Calculated properties

KAgZn3S2O2 in Cm was studied in HSE06, where its mean interatomic distance between oxygen and its 2 nearest neighbouring atoms equals 1.988 Å and its mean interatomic distance between sulfur and its 2 nearest neighbouring atoms equals 2.315 Å.
Within WC, Sr2AgAuAsPO8 in Amm2, No. 38 is found to have an average volume per atom of 14.4 A^3/atom.
Within PBEsol, Pb2MgSnTe4 in R3m, No. 160 is found to have a computed bandgap energy of 0.31 eV.
Ga3Al4P6Bi in R3m, No. 160 was studied in LDA, where its DOS within ~0.4 eV of EF equals 0.100 states/eV per atom.